{"compound": "wurtzite GaN", "space_group": "P63mc", "system": "Si on Ga's site next to a vacancy of Ga, charge -1, spin 1/2, about C1 symmetry, nucleus: Ga with 4 N at 1.94 to 1.96 Å, 4.74 Å from the atom with the most spin", "method": "HSE06 hybrid DFT", "remark": "the isotropic part lacks core polarization", "⁶⁹Ga principal hyperfine coupling constant (smallest in magnitude) [MHz]": 5.65, "middle principal value of A(⁶⁹Ga) by magnitude [MHz]": 5.76, "principal value of A(⁶⁹Ga) with the greatest magnitude [MHz]": 11.4}
{"compound": "beta-Ga2O3", "system": "N-H pair (N_O–H_i), charge +1, spin 1/2, on the O site with 3 Ga at a mean 1.87 Å, about C1 symmetry, nucleus: Ga with 3 O at 1.83 to 1.87 Å and 1 N at 1.89 Å, 1.89 Å from the atom with the most spin", "method": "HSE06 hybrid DFT", "remark": "this charge is never the stable one; the isotropic part lacks core polarization", "⁶⁹Ga principal hyperfine coupling constant (smallest in magnitude) [MHz]": -115, "middle principal value of A(⁶⁹Ga) by magnitude [MHz]": -122, "principal value of A(⁶⁹Ga) with the greatest magnitude [MHz]": -124}